According to harmonic transition-state theory on RPBE//rev-vdW-DF2, oxygen-assisted abstraction Ir(CH<sub>2</sub>CHCH<sub>2</sub>)(CO)<sub>3</sub>* + O* → Ir(CH<sub>2</sub>CHCH)(CO)<sub>3</sub>* + OH* on Ir(211) precovered with 7.7 O per nm² (in-plane cell area 1.82 nm²) (remark: an adsorbed state may be short-lived; it may split as it lands; only an estimate, as no saddle converged; may be too fast, as any rise to the separated fragments isn't counted) has a log10 of the forward reaction rate per site in s⁻¹ at unit coverages and 200 °C of 0.5, a log10 of the forward reaction rate per site in s⁻¹ at unit coverages and 300 °C of 2.7 and a log10 of the forward reaction rate per site in s⁻¹ at unit coverages and 400 °C of 4.2.